Simulation summary

Ta$_3$Mg$_5$N$_8$ (space group R$\bar{3}$m), neutral N vacancy ($\mathrm{V_{N}}$) (next to 3 Mg and 3 Ta), supercell size: 32 atoms, reference: pure elements; r2SCAN+D3(BJ)-ATM; formation energy: 3.99 eV